formula & space group & system & method & remark & net spin on the atom (in its Voronoi cell) [electrons] \\
\hline
diamond cubic silicon & - & Nb_i, charge 0, spin 1/2, about C3v symmetry, nucleus: Si with 4 Si at 2.33 to 2.35 Å, 4.53 Å from the atom with the most spin, mean of 3 alike & r2SCAN on HSE06 geometries & sensitive to the k-mesh & 0.005 \\
4H-silicon carbide & P6_3mc, #186 & V_Si–O_i complex, 4H polytype, charge +1, spin 1/2, on the hexagonal site of Si, about Cs symmetry, nucleus: Si with 4 C at 1.87 to 1.98 Å, 3.15 Å from the atom with the most spin & DD-PBE0 on HSE06 geometries & a lower, rearranged state exists & 0.002 \\